First-principles data

Nb3Te4(10-10) on AgInS2(101) by r2SCAN+rVV10 (remark: this method failed a lab check: work of separation) → work of separation 1.06 J/m²
MgB7(011) on Nb2O5(100) by r2SCAN+rVV10 → work of separation 1.94 J/m², shortest distance across 1.45 Å, interface dipole -0.26 eV